DFT results

PBEsol run on BaCaMg4Sb4 in Cmmm, #65, superlattice with 1/1 periodicity finished: heat of formation = -0.6 eV/atom
mBEEF run on Ba2Mg4CoPt in Amm2, #38, superlattice with 1/1 periodicity (remark: doubtful: it includes the strain energy of another functional's geometry) finished: heat of formation = -0.3 eV/atom
AM05 run on CoPdSi2 in P2_1/m, #11, superlattice with 1/1 periodicity (remark: doubtful: it includes the strain energy of another functional's geometry) finished: heat of formation = -0.7 eV/atom
HSE06 run on U2CuAuSn2 in P-6m2, #187, superlattice with 1/1 periodicity (remark: doubtful: it includes the strain energy of another functional's geometry) finished: heat of formation = -0.4 eV/atom
PET-OMat-S (machine-learned potential) run on Ti2AlInN in P2/m, 1 + 1 superlattice finished: heat of formation = -0.9 eV/atom
r²SCAN+D3(BJ) run on TiSnS4 in C2/m finished: heat of formation = -1.0 eV/atom
r2SCAN run on Zr3Pb in P6_3/mmc, #194 finished: heat of formation = -0.2 eV/atom
PBEsol run on Ta2Nb2Mn3Fe in Pmm2, #25, superlattice with 2/2 periodicity finished: heat of formation = -0.2 eV/atom
r2SCAN run on Y2Co3RuSi4 in P-4m2 (remark: doubtful) finished: heat of formation = -0.8 eV/atom
SevenNet-0 (machine-learned potential) run on Pb2SeS in P-3m1, 3 + 3 superlattice finished: heat of formation = -0.6 eV/atom
PBEsol run on LaYIr2AlGa2 in Cm, #8, superlattice with 1/1 periodicity finished: heat of formation = -0.8 eV/atom
r²SCAN+rVV10 run on MnIr2Co in P4/mmm (remark: doubtful) finished: heat of formation = -0.2 eV/atom
rev-vdW-DF2 run on In2AlGaSe6 in R3m, #160, superlattice with 1/1 periodicity finished: heat of formation = -0.6 eV/atom
r2SCAN run on Hf6GeBi2 in P-6, #174 finished: heat of formation = -0.3 eV/atom
HSE06 run on CaSn2S3 in P-3m1 finished: heat of formation = -1.0 eV/atom
r²SCAN+rVV10 run on TiNi4 in R-3m (remark: doubtful: it includes the strain energy of another functional's geometry) finished: heat of formation = 0.0 eV/atom
r²SCAN+rVV10 run on Pd2B in I4/mcm, #140 finished: heat of formation = -0.1 eV/atom
revTPSS run on Ti3Te2Se in R32, #155 (remark: doubtful: it includes the strain energy of another functional's geometry) finished: heat of formation = -0.9 eV/atom
PBEsol run on TaZn2Tl in P4/mmm, #123 finished: heat of formation = 0.2 eV/atom
r2SCAN run on Fe2Co4ZnSi in P4/mmm, #123, superlattice with 1/1 periodicity finished: heat of formation = -0.3 eV/atom
rSCAN run on Ti2MoRu4Ag in P4/mmm, #123 (remark: doubtful: it includes the strain energy of another functional's geometry) finished: heat of formation = -0.2 eV/atom
r2SCAN run on Zr2Ti2Mn3Rh in P4/mmm, #123, superlattice with 4/4 periodicity (remark: doubtful) finished: heat of formation = -0.3 eV/atom
LDA run on Ag2AlGaO4 in P-3m1, #164, superlattice with 1/1 periodicity (remark: doubtful: it includes the strain energy of another functional's geometry) finished: heat of formation = -1.9 eV/atom
PBEsol run on Y2SnGe in Amm2, #38, superlattice with 1/1 periodicity finished: heat of formation = -0.9 eV/atom